Computed values

formula	system	functional	remark	log10 of the net rate per site in s⁻¹, ignoring competing reactions (150 °C)	log10 of the net rate per site in s⁻¹, ignoring competing reactions (250 °C)	log10 of the net rate per site in s⁻¹, ignoring competing reactions (350 °C)	log10 of the net rate per site in s⁻¹, ignoring competing reactions (450 °C)
dried amorphous SiO2, with strained, exposed Si and 1.4 free OH per nm²	reaction GeH4 → GeH3* + H* (opening one of the surface's Si-O bonds), 1.45 nm² cell, gas at 10 Pa	transition-state theory on optB88-vdW//r2SCAN+rVV10	r2SCAN+rVV10 missed its lab check on sticking probabilities; one patch of a glass that a learned potential made; the product can fall back, so it assumes a further step that takes 1 s; the slab has a lower form	-1.9	-2.6	-4.1	-5.2